Simulation summary

r2SCAN run on AlIr [Pm-3m], osmium diffusing by the vacancy mechanism, replacing iridium, with an iridium-site vacancy as its partner (remark: not checked against measurements; the ideal crystal is unstable in this method) finished: solute–vacancy binding energy (positive = attractive) = -0.10 eV
r2SCAN run on Si2Zr [Cmcm], Nb in solid solution, chemical-potential range limited by precipitation of the pure elements or by vacancies forming spontaneously, without other compounds as competing phases (remark: not checked against measurements) finished: Zr-rich equilibrium activation enthalpy of interstitial diffusion, with its most stable site as the zero of energy = 3.81 eV, Si-rich equilibrium activation enthalpy of interstitial diffusion, with its most stable site as the zero of energy = 5.34 eV
optB88-vdW//rev-vdW-DF2 run on surface reaction MoO2F2_ads → MoOF2_ads + O_ads on Mo(110) with 14.3 × 10¹⁴ cm⁻² of preadsorbed Al, periodic surface cell of 1.12 square nanometres (remark: the same calculation in rev-vdW-DF2 missed its lab check on clean surfaces' barriers) finished: apparent activation energy relative to the gas-phase reactant = -3.09 eV
transition-state theory on RPBE with PBEsol's prefactor run on single Cu atom adsorbed at a close-packed step of Ta(110) (remark: the same calculation in r2SCAN+rVV10 missed its lab check on barriers; the prefactor is assumed, and may be tenfold off) finished: per-path rate constant for interlayer exchange down the step at 100 °C = 0.020 s⁻¹
PBEsol run on Hf0.5Zr0.5O2:Be (3.12 cat%) in the monoclinic P21/c phase with compensating V_O on 1.56% of sites, polar-phase (001) in-plane lattice, ε_∥ = 0%, this phase in its lowest-energy epitaxial orientation, single quasirandom Zr16Hf15BeO63 supercell (remark: not checked against measurements) finished: relative energy (polar Pca2_1 film = 0) = -51.2 meV per formula unit
r²SCAN+rVV10 run on Si(100)-(2×1), with one H on each dimer atom, reaction Si-H* + WCl5 → Si-WCl4* + HCl (ligand exchange on a hydrogen-ended surface), 1.18 nm² cell finished: TS bond length of the new H-Cl bond = 1.46 angstrom, TS bond length of the new W-Si bond = 2.73 angstrom, saddle-point distance R(Si···H) of the bond broken in the reaction = 1.96 angstrom, saddle-point distance R(W···Cl) of the bond broken in the reaction = 2.68 angstrom, saddle-point imaginary-mode frequency (lower bound) = 283 cm^-1
PBEsol ΔSCF on r²SCAN+rVV10 geometries run on monoclinic ZrO2(-111) hydroxylated to 4.5 bridged OH groups/nm², As atom (bonded to 3 H, and to Zr of the surface) of intact adsorbed AsH3, surface coverage 0.75 nm⁻² (remark: its lab check passed, but had no case like this; its calibration, in a metal, may not carry over) finished: As 3d5/2 BE (vs. E_vac of the adsorbate-free surface, one-point calibration to experiment) = 47.88 eV
HSE06 run on low quartz (O2Si), lithium-zirconium pair (Li_i–Zr_Si), minimum-energy configuration at every charge state (remark: the supercell may bias an open shell's anisotropy; it may have changed its form; not checked against measurements) finished: CTL (+1/0) referenced to the valence band edge, -2% in-plane biaxial strain on (001) = 6.117 eV, CTL (+1/0) referenced to the valence band edge, +2% in-plane biaxial strain on (001) = 5.615 eV
rev-vdW-DF2 run on surface reaction Si2Cl6* → SiCl2SiCl3* + Cl* over IrSi(011), Si-terminated, axes b < a < c, with a preadsorbed F density of 5.1 per nm², periodic surface cell of 1.57 square nanometres (remark: the saddle has no imaginary mode on a rigid slab) finished: Si-Cl bond length in the transition state (breaking bond) = 2.43 angstrom, q_Bader(ads) at the TS = 0.04 e, ZPE correction to E_a,fwd = -0.03 eV
a mean-field microkinetic model on r²SCAN+rVV10//rev-vdW-DF2 (worse than guessing on published processes) run on thermal ALD of MoSi2 on Mo/Si-terminated tetragonal MoSi2(110) from Mo(CO)6, then SiHCl3, then H2, doses: 10 Pa for 2 s then 100 Pa for 10 s then 100 Pa for 10 s, with 5 s purges (remark: this model missed its lab check; growth from the precursor alone may be false; the model has no sink for the precursor's carbon, so any that stays limits growth; some by-products' volatility is assumed; unlimited, CVD-like growth from an endless supply of gas, with solid C favoured) finished: net GPC (Mo, 300 °C) = 1.5 atoms/nm², net GPC (Si, 300 °C) = 3.1 atoms/nm²
r2SCAN run on orthorhombic Hf0.5Zr0.5O2 between W(001) electrodes with 6.0 more O per nm², Hf atom (bonded to 6 O at 2.01 to 2.23 Å; 2.1 Å from the defect's centre; 3.1 Å into the orthorhombic Hf0.5Zr0.5O2 from the electrode's outer plane that the polarization points away from) at an O vacancy (1.4 Å outside the electrode's outer plane that the polarization points away from) in a stack (remark: one small model of the interface; the stack has a lower, rebuilt form; atoms move off their sites; the defect has rebonded away from its first site) finished: ground-state QTAIM charge of Hf = 2.66 e, number of screening electrons drawn onto the core-hole atom in states within roughly 1 eV of the Fermi energy = 0.33
B2GP-PLYP-D3(BJ)//ωB97X-D3(BJ) run on the gas-phase dissociation MgCp(iPr) → MgCp + iPr (remark: not checked against measurements) finished: bond dissociation energy at 0 K = 2.17 eV
DD-PBE0 on HSE06 geometries run on rutile GeO2 [P4_2/mnm], silicon-nitrogen pair (Si_Ge–N_O), charge 0, spin 1/2, about C2v symmetry, nucleus: N with 1 Si at 1.89 Å and 2 Ge at 1.93 Å, part of the defect and with the most spin finished: isotropic ¹⁴N hfcc = 33.7 MHz, ¹⁴N dipolar HFCC A_dip (A∥ = A_iso + 2A_dip) = 42.2 MHz, ¹⁴N NQCC = 3.93 MHz, ∫(ρ↑ − ρ↓) dV over the atom's Voronoi cell = 0.894 electrons
r²SCAN on r²SCAN+rVV10 geometries run on (111)-oriented TiN with one NH on every N site of the next growth layer, O atom (bonded to Ru; accepting an H bond from N; one of 2 alike) of intact adsorbed RuO4, surface coverage 1.08 nm⁻² (remark: an idealized termination; a bond of the surface opens) finished: ground-state QTAIM charge of O = -0.75 e, Bader charge of O with the core hole (hole charge included) = -0.59 e, Bader electrons gained by the adsorbate upon core-hole creation (overestimates the charge transfer) = 0.95, initial-state O 1s CLS range over like atoms (max − min) = 0.14 eV
HSE06 run on near-interface Ga vacancy, HfO2 on (110) GaAs, 7.1 Å into GaAs from interface 2, lower (110) face of GaAs against HfO2, site bonded to 4 As (remark: one site in one model) finished: total spin magnetic moment (q = -1) = 2 μB, d(As–As), shortest across the vacancy in the -1 charge state = 3.58 angstrom, maximum Hirshfeld spin moment on a single atom (As), charge state -1 = 0.53 μB
CCSD(T)//ωB97X-D3(BJ) run on vapor-phase conversion of Nb(CH3)F4 and Al(CH3)3 into Nb(CH3)2F3 and Al(CH3)2F by exchange of ligands (remark: not checked against measurements) finished: reaction enthalpy ΔH_r (298 K) = -38.7 kJ/mol
harmonic transition-state theory on optB88-vdW//rev-vdW-DF2 run on reaction Hf(CH3)(NH3)Cp2* → Hf(CH3)Cp2* + NH3* on Hf/N-terminated HfN(100) (remark: the same calculation in rev-vdW-DF2 missed its lab check on barriers) finished: lg(k_fwd/s⁻¹) at 200 °C = 9.4, lg(k_fwd/s⁻¹) at 300 °C = 10.1, lg(k_fwd/s⁻¹) at 400 °C = 10.7, log10 of the reverse rate constant in s⁻¹ at 300 °C, per site at unit coverages = -1.0
LAK on r²SCAN geometries run on amorphous In-Zn mixed oxide with a molar In-to-Zn ratio of 2:1, Zn atom (bonded to 4 O; 3.70 Å from the defect) at an O vacancy holding one H (charge -1; as H on metal; the missing O was bonded to 4 In; nearest metals In at 1.7 Å, In at 2.4 Å, In at 2.5 Å, In at 2.5 Å and Zn at 2.8 Å) (remark: such values missed their lab check; a learned potential made the glass; it may ionize in a larger cell; metals trap two of the electrons, and in HSE06 such forms are almost never as stable as charge +1; includes a lasting rearrangement of the glass) finished: C_Q(⁶⁷Zn) = -14.3 MHz
r²SCAN on r²SCAN+rVV10 geometries run on freestanding HfO2 membrane with (001) faces and 6 cation layers, derived from the antipolar orthorhombic Pbca polymorph, planes indexed using lattice constants 10.0, 5.2, 5.0 Å, after adsorption of 2 H2O on each face of the 52 Å² cell (remark: the same calculation in r2SCAN+rVV10 missed its lab check; the bare film is only metastable) finished: total-energy change on adsorption per H2O added to the pristine slab (negative if stabilizing) = -1.849 eV
r²SCAN+rVV10 run on one germanium atom adsorbed on a 1T-phase HfS2 monolayer (remark: may depend on the cell and k-mesh) finished: nearest S neighbor distance at the minimum-energy binding site = 2.44 angstrom, elevation above the unadsorbed surface's outermost atom at the energetically lowest site = 1.32 angstrom, Bader charge in the ground-state adsorption site = 0.92 e, absolute Hirshfeld spin moment of the adatom at its most stable site = 0.03 μB
r2SCAN run on amorphous In-Ga-Zn oxide (In:Ga:Zn = 1:2:1), Ga atom (bonded to 4 O; 3.63 Å from the defect) at an O vacancy (charge +2; the missing O was bonded to 2 In, 1 Ga and 1 Zn; nearest metals Ga at 2.1 Å, In at 2.3 Å, Zn at 2.6 Å, In at 3.1 Å and Zn at 3.3 Å) (remark: not checked against measurements; a learned potential made the glass; without the cell's charged background, about 0.2 eV higher per unit of positive charge; with the core hole its sign may differ) finished: initial-state Ga 1s core-level shift (CLS) from the mean Ga binding energy in the defect-free film = 0.22 eV, initial-state chemical shift of the Ga 1s XPS binding energy from the same atom's defect-free value = -0.08 eV
RPBE//rev-vdW-DF2 run on H-transfer step from adsorbed CHCHCCHCHCHCC to the Rh(100) surface, CHCHCCHCHCHCC* → CHCHCCCHCHCC* + H* (remark: a much lower path may exist) finished: activation barrier relative to the adsorbed reactant = 1.03 eV
RPBE//rev-vdW-DF2 run on the reaction Ti(CH3)2(Cp)* → Ti(CH3)(Cp)* + CH3* on Si/Ti-terminated Ti5Si3(0001) (remark: this method puts whole depositions too far uphill; the program warned about an electronic state) finished: reaction energy with each species adsorbed separately = -0.77 eV
r²SCAN-D4/SMD//B3LYP-D4 run on the aqueous reaction S(O)2(OH)(OOH) + SiF(OH)2(CH2SiH3) → H2SO4 + SiF(OH)2(OCH2SiH3), undissociated molecules at 1 mol/L in pure water, no explicit solvent (remark: checked against only a few measurements) finished: reaction Gibbs energy Δ_rG at 25 °C = -311.3 kJ/mol